* monoclinic O2Zr, chlorine at the oxygen position (ClO), charge 0, spin 1/2, on the O site with 3 Zr at a mean 2.09 Å, about C1 symmetry, nucleus: Zr with 7 O at 2.06 to 2.28 Å, 3.12 Å from the atom with the most spin: DD-PBE0 on HSE06 geometries (remark: hardly checked against measurements for such a metal; much of the isotropic part may be the PAW potential's error; the isotropic part is numerically unsure by about 3 MHz; the orbital term is left out, and may be large; the isotropic part lacks core polarization) isotropic component of the ⁹¹Zr hyperfine tensor 32.0 MHz